Simulation summary

r2SCAN+U run on WO3 [P212121] finished: net magnetization = 0.00 Bohr magnetons per atom
r2SCAN+rVV10 run on orthorhombic CuInS3Sr [Cmcm] finished: net magnetization = 0.00 Bohr magnetons per atom
r²SCAN run on trigonal B8Hf4PbTa2Tl [P3m1] finished: net magnetization = 0.00 Bohr magnetons per atom
r2SCAN+rVV10 run on tetragonal Cl2S3Zn4 [I-4m2] finished: net magnetization = 0.00 Bohr magnetons per atom